Simulation summary

- 4H-silicon carbide, substitutional Mn impurity at the Si site, 4H polytype, charge +1, spin 1, on the hexagonal site of Si, about C3v symmetry, nucleus: Mn with 4 C at 1.91 to 1.92 Å, part of the defect and with the most spin: HSE (remark: transition-metal guests' couplings missed their lab check; may be spin-contaminated; the orbital term is left out, and may be large) isotropic hyperfine constant a of ⁵⁵Mn -66.7 MHz, A_aniso(⁵⁵Mn) (A∥ = A_iso + 2A_aniso) 0.71 MHz
- diamond cubic Si in Fd-3m, interstitial Mn, charge +1, spin 2, about C3v symmetry, nucleus: Mn with 10 Si at 2.40 to 2.78 Å, part of the defect and with the most spin: HSE (remark: transition-metal guests' couplings missed their lab check; the orbital term is left out, and may be large) isotropic hyperfine constant a of ⁵⁵Mn -107 MHz, A_aniso(⁵⁵Mn) (A∥ = A_iso + 2A_aniso) -15.0 MHz
- wurtzite zinc oxide in P6_3mc, substitutional Mn impurity at the Zn site, charge +1, spin 2, about Cs symmetry, nucleus: Mn with 4 O at 1.88 to 1.94 Å, part of the defect and with the most spin: PBEsol on HSE06 geometries (remark: transition-metal guests' couplings missed their lab check; the orbital term is left out, and may be large) isotropic hyperfine constant a of ⁵⁵Mn -105 MHz, A_aniso(⁵⁵Mn) (A∥ = A_iso + 2A_aniso) 21.6 MHz
- wurtzite GaN in P63mc, Mn on Ga's site, charge -1, spin 5/2, about C3v symmetry, nucleus: Mn with 4 N at 2.07 to 2.08 Å, part of the defect and with the most spin: PBEsol on HSE06 geometries (remark: transition-metal guests' couplings missed their lab check; the orbital term is left out, and may be large) isotropic hyperfine constant a of ⁵⁵Mn -86.0 MHz, A_aniso(⁵⁵Mn) (A∥ = A_iso + 2A_aniso) 0.33 MHz